{"formula": "cubic gallium(III) arsenide", "case": "As self-interstitial (As_i), charge 0, spin 1/2, about Cs symmetry, nucleus: Ga with 5 As at 2.44 to 2.72 Å, 2.72 Å from the atom with the most spin, mean of 2 alike", "xc": "HSE06", "net spin on the atom (in its Voronoi cell) [electrons]": 0.012, "net s spin on the atom (in its PAW sphere) [electrons]": -0.006, "net p spin on the atom (in its PAW sphere) [electrons]": -0.016, "net d spin on the atom (in its PAW sphere) [electrons]": 0.022}